At the RPBE on r2SCAN geometries level, one impact of a neutral 25 eV Ar atom on hydrogen-terminated silicon (100) in the 2×1 reconstruction (one H at each end of every dimer) (incident along the normal, on a line that passes 1.92 Å from Si 1.2 Å below the top and 0.14 Å from Si 2.5 Å below the top, slab at 0 K, at the moment of the greatest force on the projectile) (remark: not checked against measurements; one trajectory, not a mean) shows an E_pot relative to the resting slab plus the isolated projectile of 14.29 eV.
At the RPBE on r2SCAN geometries level, one impact of a neutral 8 eV He atom on clean W(100) (incident along the normal, on a line that passes 0.42 Å from W at the top and 1.76 Å from W 1.5 Å below the top, slab at 0 K, at the moment of the greatest force on the projectile) (remark: not checked against measurements; one trajectory, not a mean) shows an E_pot relative to the resting slab plus the isolated projectile of 7.70 eV.
According to r2SCAN+rVV10 on r2SCAN geometries, one impact of a neutral 6.8 eV Xe atom on clean Pt(111) (projectile launched 45° from the normal, aimed to miss one top-layer platinum atom by 1.09 Å and another by 1.00 Å, 0 K substrate, taken when the projectile feels the strongest force) (remark: not checked against measurements; one trajectory, not a mean) has an E_pot relative to the resting slab plus the isolated projectile of 2.76 eV.
According to RPBE on r2SCAN geometries, one impact of a neutral 5 eV F atom on clean m-HfO2(-111) (incident along the normal, aimed at a point 0.1 Å from the highest Hf atom, on a line that passes 1.69 Å from O at the top and 0.10 Å from Hf 0.9 Å below the top, slab at 0 K, at the moment of the greatest force on the projectile) (remark: not checked against measurements; one trajectory, not a mean) has an E_pot relative to the resting slab plus the isolated projectile of 4.74 eV.
According to RPBE on r2SCAN geometries, one impact of a neutral 25 eV F atom on clean Mo(110) (incident along the normal, on a line that passes 0.87 Å from Mo at the top and 0.84 Å from Mo 2.1 Å below the top, slab at 0 K, at the moment of the greatest force on the projectile) (remark: not checked against measurements; one trajectory, not a mean) has an E_pot relative to the resting slab plus the isolated projectile of 11.48 eV.
According to r2SCAN+rVV10 on r2SCAN geometries, one impact of a neutral 25 eV H atom on clean Cu(111) (at normal incidence, aiming point 0.1 Å from the highest Cu atom, line of incidence 0.10 Å from surface Cu and 1.36 Å from Cu at a depth of 2.1 Å, substrate at 0 K, when the force on the projectile peaks) (remark: not checked against measurements; the pseudopotentials make the closest collision's repulsion too high; one trajectory, not a mean; leaves out the loss to the electrons, which may be larger) has an E_pot relative to the resting slab plus the isolated projectile of 24.28 eV.
According to r²SCAN, one impact of a neutral 5 eV Ar atom on (0001) face of graphite (projectile launched 60° from the normal, aimed to miss one top-layer carbon atom by 1.79 Å and another by 1.37 Å, 0 K substrate, taken when the projectile feels the strongest force) (remark: not checked against measurements; one trajectory, not a mean) has an E_pot relative to the resting slab plus the isolated projectile of 0.99 eV.
According to RPBE on r2SCAN geometries, one impact of a neutral 25 eV Ar atom on rearranged form of amorphous Si3N4 with NH2 and NH (incident along the normal, aimed at a point 0.1 Å from the middle of the widest gap between the top atoms, on a line that passes 1.87 Å from H 2.1 Å below the top and 0.54 Å from N 3.1 Å below the top, slab at 0 K, at the moment of the greatest force on the projectile) (remark: not checked against measurements; one trajectory, not a mean; a learned potential made the glass) has an E_pot relative to the resting slab plus the isolated projectile of 9.81 eV.
According to RPBE on r2SCAN geometries, one impact of a neutral 25 eV Ar atom on Si0.5Ge0.5(100)-(2×1), with one Cl on each dimer atom (incident along the normal, aimed at a point 0.1 Å from the middle of the widest gap between the top atoms, on a line that passes 1.85 Å from Ge 1.2 Å below the top and 0.23 Å from Ge 2.5 Å below the top, slab at 0 K, at the moment of the greatest force on the projectile) (remark: not checked against measurements; one trajectory, not a mean) has an E_pot relative to the resting slab plus the isolated projectile of 18.33 eV.